Calculated properties

1. Os2SbPTe2 in P21, no spin: PBE mean atomic volume 21.2 Å³/atom
2. Cs2LiMnCl6 in I4/mmm: r2SCAN+U ΔH<sub>f</sub> -1.88 eV atom⁻¹
3. Na<sub>2</sub>Mg<sub>3</sub>Cl<sub>8</sub> in R-3m, no. 166, species: H2O: r2SCAN+rVV10 −ΔE<sub>rxn</sub> for H<sub>2</sub>O uptake 1.01 eV per molecule, relative mass taken up as H<sub>2</sub>O in the first step 11.9 %
4. MoN in R3m, no. 160: r2SCAN calculated density 9.10 g cm⁻³, cohesive energy 5.64 eV atom⁻¹, DOS at the Fermi level 0.53 per eV per atom [experiment: MoN (hexagonal): density = 9.18 g/cm³ (theoretical density)]
5. Nb<sub>3</sub>Mn<sub>2</sub>Ge<sub>3</sub>O in P6<sub>3</sub>/mcm, no. 193: r2SCAN maximum local magnetic moment 3.26 Bohr magnetons, magnetisation μ<sub>0M</sub> 0.00 T, unsigned degree of spin polarisation at E<sub>F</sub> 0.0 %, energetic preference for ferromagnetism over the lowest-lying alternative ordering -6.2 meV per magnetic atom
6. Li3Ni4O8 in C2/m: r2SCAN+U decomposition energy ΔE<sub>d</sub> (compound minus competing phases) 16 meV/atom
7. elpasolite Cs<sub>2</sub>NaScCl<sub>6</sub>: r2SCAN mean atomic volume 29.0 Å³/atom
8. BaSnS<sub>2</sub> in P2<sub>1</sub>/c, no. 14: r2SCAN electronic part of the relative permittivity at the r²SCAN level 6.48
9. Cs<sub>3</sub>LuCl<sub>6</sub> in Fm-3m, no. 225: r2SCAN0 calculated smallest direct band-gap energy E<sub>g</sub>,dir 7.23 eV, calculated density 3.32 g cm⁻³
10. NaMnCrF<sub>6</sub> in P321, no. 150: r2SCAN+U maximum local magnetic moment 4.27 Bohr magnetons, magnetisation μ<sub>0M</sub> 0.83 T, energetic preference for ferromagnetism over the lowest-lying alternative ordering 1 meV per magnetic atom [experiment: NaMnCrF6 (phase not stated): saturation moment per atom = 0.67 μB (4.2 K)]
11. Ta2VRe3 in P63/mmc: r2SCAN mean atomic volume 15.9 Å³/atom
12. CsClO<sub>4</sub>·H<sub>2</sub>O in P2<sub>1</sub>, no. 4: r2SCAN+rVV10 ΔH<sub>f</sub> -0.88 eV atom⁻¹
13. CrF<sub>4</sub> in P2<sub>1</sub>/c, no. 14: HSE06 spin-alignment-induced bandgap narrowing in HSE06 0.21 eV, FM-state bandgap (HSE06) 2.72 eV
14. NaB<sub>2</sub>F<sub>7</sub> in C2, no. 5: r2SCAN bulk modulus B 21 GPa
15. CsNaCrO<sub>4</sub> in P6<sub>3</sub>, no. 173: r2SCAN+rVV10 calculated density 3.33 g cm⁻³, decomposition energy ΔE<sub>d</sub> (compound minus competing phases) 33 meV/atom, cohesive energy 4.55 eV atom⁻¹
16. CoBr<sub>2</sub>·2H<sub>2</sub>O in C2/m, no. 12: r2SCAN+U+rVV10 net magnetic moment μ 0.00 μ_B/atom